1. Rh3Cu [I4/mmm], Ag substituting for Cu, 10% Ag: DFT-r2SCAN average DOS within approximately ±0.4 eV of the Fermi level 1.402 states/eV per atom
2. Ca<sub>2</sub>AgCu<sub>2</sub> [No. 15]: DFT-r2SCAN volume per atom 21.2 Å³ per atom